Computed values

Task: estimate the HSE result for a neutral Pt vacancy (site 2 of 4) in Ca2MgPt7P3 (space group I-4m2) (26-atom cell).
Answer: mean density of states in a window of roughly ±0.4 eV centred on E_F 0.257 states/eV per atom

Task: estimate the r2SCAN+rVV10 result for hexagonal CoS(10-10) surface (5.7 Å thick film).
Answer: mean density of states in a window of roughly ±0.2 eV centred on E_F 0.955 states/eV per atom